UScTe3 (Cmcm)
functional: PBE
density: 7.40 g/cm^3
energy above the convex hull of competing phases: 8 meV per atom
cohesive energy: 4.46 eV/atom

H5S7O12N3 (P1)
functional: r2SCAN+D4
density: 1.94 g/cm^3
energy above the convex hull of competing phases: 125 meV per atom

CdMoTeO6 (P-421m)
functional: r2SCAN+rVV10
density: 5.76 g/cm^3
energy above the convex hull of competing phases: 9 meV per atom
cohesive energy: 4.67 eV/atom
observed: density = 5.59 g/cm³ (tetragonal, directly measured density)

CrSb3O6 (R3m)
functional: r2SCAN+U
density: 4.56 g/cm^3
energy above the convex hull of competing phases: 164 meV per atom

Ir2ThSi2 (I4/mmm)
functional: r²SCAN
density: 12.54 g/cm^3
energy above the convex hull of competing phases: 171 meV per atom
cohesive energy: 6.90 eV/atom
N(E_F): 0.50 per eV per atom

VBr4F (Fmm2)
functional: r2SCAN+D4
density: 3.42 g/cm^3
energy above the convex hull of competing phases: 90 meV per atom

LaAuSn (P-6m2)
functional: r²SCAN
density: 9.42 g/cm^3
energy above the convex hull of competing phases: 49 meV per atom
cohesive energy: 4.45 eV/atom
N(E_F): 0.71 per eV per atom

Co3Ge (Fm-3m)
functional: r²SCAN
density: 9.18 g/cm^3
energy above the convex hull of competing phases: 34 meV per atom
cohesive energy: 4.53 eV/atom
N(E_F): 0.74 per eV per atom

Bi2SrO6 (P-31m)
functional: r2SCAN+U
density: 6.92 g/cm^3
energy above the convex hull of competing phases: 11 meV per atom

NbFe3Ba4O12 (R-3m)
functional: r2SCAN+U
density: 6.11 g/cm^3

AlPt2 (C2/m)
functional: PBE
density: 15.32 g/cm^3
energy above the convex hull of competing phases: 51 meV per atom
cohesive energy: 5.64 eV/atom
N(E_F): 0.35 per eV per atom

B3O4Cl (P21), no spin
functional: r2SCAN+rVV10
density: 2.04 g/cm^3
cohesive energy: 6.25 eV/atom

Li2BaCaN2 (P-4m2)
functional: r²SCAN
density: 3.42 g/cm^3
energy above the convex hull of competing phases: 22 meV per atom
cohesive energy: 3.44 eV/atom

BeCuRh2Tb2 (C2/m)
functional: r²SCAN
density: 10.05 g/cm^3
energy above the convex hull of competing phases: 65 meV per atom
N(E_F): 0.51 per eV per atom

CoO (P42/mnm)
functional: r2SCAN+U
density: 4.97 g/cm^3
energy above the convex hull of competing phases: 37 meV per atom
observed: CoO (Fm-3m): density = 6.46 g/cm³

GdPd2S (Cmcm)
functional: r²SCAN
density: 8.83 g/cm^3
energy above the convex hull of competing phases: 119 meV per atom
cohesive energy: 4.94 eV/atom
N(E_F): 0.26 per eV per atom

Co2MnH3 (Immm)
functional: r²SCAN
density: 7.12 g/cm^3
cohesive energy: 3.24 eV/atom
N(E_F): 0.37 per eV per atom

post-perovskite CoNaF3
functional: r2SCAN+U
density: 4.05 g/cm^3
energy above the convex hull of competing phases: 15 meV per atom

AuNa2H3 (R-3m)
functional: PBE
density: 4.64 g/cm^3
energy above the convex hull of competing phases: 4 meV per atom
cohesive energy: 2.19 eV/atom

M'-LuTaO4 (P2/c)
functional: r2SCAN+rVV10
density: 9.91 g/cm^3
cohesive energy: 7.64 eV/atom
observed: LuTaO4 (phase not stated): density = 9.75 g/cm³

ordered Mg0.5Hg1.5Zr (P4/mmm)
functional: r²SCAN
density: 10.75 g/cm^3
energy above the convex hull of competing phases: -5 meV per atom
cohesive energy: 2.66 eV/atom
N(E_F): 0.72 per eV per atom

NiUAs2 (P4/nmm)
functional: r²SCAN
density: 10.14 g/cm^3
cohesive energy: 4.73 eV/atom
N(E_F): 0.58 per eV per atom

CaNiIn3 (Pmma)
functional: r²SCAN
density: 6.70 g/cm^3
energy above the convex hull of competing phases: 40 meV per atom
cohesive energy: 3.19 eV/atom
N(E_F): 0.40 per eV per atom

Mn2NiS3 (P63/mcm)
functional: r2SCAN+rVV10
density: 4.58 g/cm^3
energy above the convex hull of competing phases: 59 meV per atom
cohesive energy: 4.35 eV/atom